Q: What does LDA+SOC give for a Ga atom occupying a Mg lattice site in magnesium titanium oxide (Mg₆TiO₈) (Fm3̄m) (16.7% Ga-doped) (remark: doubtful)?
A: The total spin magnetic moment of the cell is 0.270 Bohr magnetons, the maximum site-projected spin moment is 0.228 Bohr magnetons and the largest orbital moment magnitude on any atom is 0.006 Bohr magnetons.

Task: estimate the PBEsol result for a Pt atom occupying a Cu lattice site in Rh₄CuZnGa₂ intermetallic (P4/mmm) (1/4 substitution).
Answer: energy of substitution 0.6 eV

Q: What does r2SCAN give for Ag₂Sc₂Sr₂Te₃Se₃ (Amm2)?
A: The E_form is -1.4 eV atom⁻¹.

Q: What does r2SCAN give for zirconium zinc oxide (Zr₃Zn₂O) (P4₁32)?
A: The density of states within about 0.4 eV of the Fermi energy is 0.740 states/eV per atom.